| compound | space group | case | functional | remark | result |
|---|---|---|---|---|---|
| Zr2Sn | P63/mmc | Mo substituting for Zr (11-fold site), 1 in 24 | PBEsol | - | substitution energy 1.74 eV |
| Sc2Co2Zn | - | (100) film, about 10 Å thick (on the ordered crystal's own axes), with Fe for the outermost Co | HSE06 | - | density of states N(E) averaged over approximately E_F ± 0.2 eV 0.397 states/eV per atom; spin polarization P close to the Fermi level 0.71 %; largest local magnetic moment (spin contribution) 2.691 μB |
| zinc cyanamide (ZnCN2) | I-42d, #122 | (1 1 0)-oriented surface, thickness t = 15.5 Å | PBEsol | - | surface energy per unit area 0.37 J/m2 |
| FeB | Cmcm | Bi substituting for Fe, 1 in 12 | mBEEF | - | density of states N(E) averaged over approximately E_F ± 0.4 eV 0.498 states/eV per atom; spin polarization P close to the Fermi level -31.42 %; cell spin magnetic moment 19.28 μB; largest local magnetic moment (spin contribution) 2.188 μB |
| PdPtRhTi | P-1, #2 | - | PBEsol | - | theoretical electronic band gap 0.00 eV |
| Cr6Ge6Zr | P6/mmm, #191 | neutral germanium vacancy (VGe) (site 1 of 3), 39-atom simulation cell | HSE06 | - | density of states N(E) averaged over approximately E_F ± 0.4 eV 0.437 states/eV per atom |
| AsB4P2Sb | R3m, #160 | - | HISS | - | theoretical E_g (direct) 2.710 eV; direction-averaged hole mass m_h (harmonic mean) 0.284 m_e |
| Ru3Te8 | R-3, #148 | neutral tellurium vacancy (VTe) (4-fold site), 33-atom supercell, Ru-rich conditions | PBEsol | - | E_form 3.35 eV |
| wurtz-stannite Ag2CdS4Si | - | tin-on-silicon substitution (SnSi), sublattice concentration 1/4 | r2SCAN+D3(BJ)-ATM | - | substitution energy 1.07 eV |
| Ti2FeIr2PdAl2 | P-4m2 | neutral Ti-on-Ir antisite (14-fold site), 32-atom cell, from the pure elements | r2SCAN+rVV10 | doubtful: it includes the strain energy of another functional's geometry | E_form 1.82 eV |
| GaGeTe3 | P-31m, #162 | - | HSE06+D3(BJ) | - | E_f -0.16 eV atom⁻¹ |
| Al2Co3Ti | P4/mmm, #123 | - | MACE-MPA-0 (machine-learned potential) | - | Hill-averaged shear modulus G_H 87.43 GPa; VRH-averaged elastic modulus E 224.5 GPa; elastic stiffness coefficient c11 236.9 GPa; elastic stiffness coefficient c12 143.3 GPa; elastic stiffness coefficient c13 129.3 GPa; elastic stiffness coefficient c33 282.2 GPa |
| N3Ti4 | I4/mmm, #139 | - | r2SCAN | - | a 4.208 Å; c 8.498 Å |
| AlC2W | P3m1, #156 | neutral carbon antisite on the aluminum site (CAl), 36-site supercell, all Δμ = 0 relative to the elemental phases | LDA | doubtful: it includes the strain energy of another functional's geometry | E_form 3.90 eV |
| BC2LaY | I4mm, #107 | (1 0 0)-oriented surface, thickness t = 11.2 Å | PET-OMat-S (machine-learned potential) | doubtful: the cells may differ in a second way, such as a distortion that only some of them made, so their differences needn't come from the stated change | surface energy per unit area 1.06 J/m2 |
| Pt2Sc3Sn3 | P31m, #157 | - | r2SCAN+SOC | - | density of states N(E) averaged over approximately E_F ± 0.4 eV 0.427 states/eV per atom |
| Ba2ClInO3 | P4/nmm, #129 | (1 0 0)-oriented surface, thickness t = 8.4 Å | HSE06 | - | theoretical E_g (direct) 3.196 eV |
| rubidium tin trichloride (RbSnCl3) | P21/m, #11 | - | MACE-MPA-0+D3(BJ) (machine-learned potential) | - | E_f -1.64 eV atom⁻¹ |
| Ba2Pd9Sr | C2/m, #12 | - | PBEsol | doubtful: it relaxed to a cell whose proportions differ from the given one's by over 8% | density of states N(E) averaged over approximately E_F ± 0.4 eV 0.661 states/eV per atom |
| AgO3Te | P21/m, #11 | bromine-on-tellurium substitution (BrTe) (6-fold site), sublattice concentration 1/8 | r2SCAN | - | cell spin magnetic moment 1 μB; largest local magnetic moment (spin contribution) 0.360 μB |
| silver(II) hexafluoroantimonate (AgSb2F12) | P-1, #2 | - | LDA | - | density of states N(E) averaged over approximately E_F ± 0.4 eV 0.277 states/eV per atom |
| AlCdCl4 | P-1, #2 | two-dimensional (2D) nanosheet, 2-layer stack | HSE06+D3 | doubtful | direction-averaged hole mass m_h (harmonic mean) 4.535 m_e |
| SnTe2Y3 | Immm, #71 | - | r2SCAN | - | density of states N(E) averaged over approximately E_F ± 0.4 eV 0.327 states/eV per atom |
| Al3RuTa2 | P63/mmc, #194 | - | r2SCAN | - | density of states N(E) averaged over approximately E_F ± 0.4 eV 0.611 states/eV per atom |